Calculated properties

Task: estimate the r2SCAN+rVV10 result for hexagonal CaNi(CN)$_{2}$ (P6$_{3}$/mmc, No. 194).
Answer: density 2.65 g cm⁻³, formation energy ΔE$_{cp}$ relative to the most competing phases 432 meV per atom, cohesive energy per atom 5.63 eV per atom and density of states at the Fermi level 0.11 per eV per atom

Q: What does r2SCAN+U give for tetragonal MnCrAsO$_{6}$ (P$\bar{4}$2$_{1}$m, No. 113)?
A: The density is 5.44 g cm⁻³.

Q: What does r²SCAN give for NbMoO4 (I41md)?
A: The density is 6.13 g cm⁻³, the formation energy ΔE$_{cp}$ relative to the most competing phases is 48 meV per atom, the cohesive energy per atom is 6.33 eV per atom and the density of states at the Fermi level is 0.18 per eV per atom.

Task: estimate the r²SCAN result for hexagonal K$_{2}$Sr(O$_{2}$)$_{2}$ (P$\bar{6}$m2, No. 187).
Answer: density 2.93 g cm⁻³ and cohesive energy per atom 3.42 eV per atom